Simulation summary

r2SCAN run on HfZrPt [Pnma, no. 62] finished: colour CIELAB (L*) = 75, colour CIELAB (a*) = 1, colour CIELAB (b*) = 6, colour CIELAB (C*) = 6